Q: What does r²SCAN give for Nb$_4$Co$_5$Bi$_5$ (No. 82)?
A: The electron density of states mass is 3.3 m_e, the effective density of conduction states at 300 K is 1.5e+20 per cm³, the distance to the next conduction band is 0.02 eV, the hole mass is 2.1 m_e, the hole density of states mass is 6.1 m_e and the effective density of valence states at 300 K is 3.7e+20 per cm³.